{"formula": "Hg3CdSeTe3", "sg": "Pmm2", "xc": "SOGGA", "formation energy [eV/atom]": -0.18}
{"formula": "trigonal ZrSn5O3", "sg": "P31m", "xc": "optB88-vdW", "remark": "doubtful: it includes the strain energy of another functional's geometry", "formation energy [eV/atom]": -1.11}
{"formula": "monoclinic TaPt5", "sg": "C2/m", "xc": "MACE-MPA-0 (machine-learned potential)", "formation energy [eV/atom]": -0.54}
{"formula": "monoclinic Zr2PtSe3STe2", "sg": "Cm", "xc": "rVV10", "formation energy [eV/atom]": -0.85}
{"formula": "tetragonal Mg2Sc2Au2AgZn", "sg": "P-4m2", "xc": "PET-MAD-S 1.6 (machine-learned potential)", "formation energy [eV/atom]": -0.55}
{"formula": "hexagonal Nb4AuSiC2", "sg": "P-6m2", "xc": "hybrid DFT (HSE06)", "remark": "doubtful: it includes the strain energy of another functional's geometry", "formation energy [eV/atom]": -0.59}
{"formula": "monoclinic Ba3Mg2As4", "sg": "C2/m", "xc": "SCAN", "remark": "doubtful: it includes the strain energy of another functional's geometry", "formation energy [eV/atom]": -1.16}
{"formula": "cubic YOH", "sg": "F-43m", "xc": "r²SCAN+D3(BJ)", "formation energy [eV/atom]": -2.55}